BaSr16Zn7W8O48 (P-1) by r²SCAN => magnetic moment 0.00 μ_B/atom
(01-11)-oriented Zr2N2Te surface (P-3m1) by r²SCAN+rVV10 => electron work function 4.49 eV
Sr16AuZr7O30(O2) (P1) by r²SCAN0 (remark: the magnetic order is undecided) => magnetic moment 0.02 μ_B/atom
rubidium vanadium selenide Rb2VSe3 (C2/m), (001) surface plane by r²SCAN => E_surf 0.19 J m-2